formula, space group, system, functional, remark, energy of formation [eV per atom]
Ga₅N₂As₃, Imm2, -, r2SCAN, -, -0.3
InAl3O6, R-3, R3 order with 12% unlike pairs, MACE-MPA-0 (machine-learned potential), -, -2.7
YAl₂Si₂, P3̄m1, -, LDA, -, -0.4
Pb2NbHfO6, P4/mmm, -, PBE, -, -2.2
Ti₃Nb, Pm3̄m, -, PBE, -, 0.1
GeSb₂Se₄, I4̄m2, -, PBEsol, -, -0.2
ordered ZrSe₁.₅S₀.₅, Cm, -, LDA, -, -1.5
Ga₅InN₆, P3m1, -, PBE, -, -0.3
zinc-blende Si₀.₅Ge₀.₅, -, -, LDA, -, 0.0
In₅Ga₂P₄As₃, R3m, -, AM05, doubtful: it includes the strain energy of another functional's geometry, -0.2
Li3Pt, Fm-3m, -, PBE, -, -0.4
cubic BaBiO3, Fm-3m, -, revTPSS, -, -1.9